formula, space group, case, method, result
Sr2HfSnO6, "P4/mmm, #123", at 8 GPa, PBE, volume change -4.572 %
TaNi3, Pmmn, -, PBEsol, average DOS within approximately ±0.2 eV of the Fermi level 0.634 states/eV per atom